Computed values

Formula; System; Theory; Remark; Substrate workfunction (WF) before SAM deposition [eV]
clean W(110); ordered monolayer of the alkyne C6H10 (R-C≡CH → RCC* + ½ H2, R = butyl), areal density 4.04 nm⁻², 2-molecule supercell; optB88-vdW on rev-vdW-DF2 geometries; "not checked against measurements; noisy by about 0.05 eV"; 5.07
clean Cu(111); ordered monolayer of the thiol C11H24S (R-SH → RS* + ½ H2, R = undecyl), areal density 5.21 nm⁻², 2-molecule supercell; BEEF-vdW on rev-vdW-DF2 geometries; not checked against measurements; 4.99
clean Mo(110); ordered monolayer of the thiol C6H5F9S (R-SH → RS* + ½ H2, R = 1H,1H,2H,2H-perfluorohexyl), areal density 2.86 nm⁻², 1-molecule supercell; optB88-vdW on rev-vdW-DF2 geometries; "not checked against measurements; noisy by about 0.05 eV"; 4.84
clean Co(0001); ordered monolayer of the sulfonic acid C4H10O3S (R-SO3H → RSO3* + ½ H2, R = butyl), areal density 4.76 nm⁻², 1-molecule supercell; optB88-vdW on rev-vdW-DF2 geometries; "not checked against measurements; noisy by about 0.05 eV"; 5.23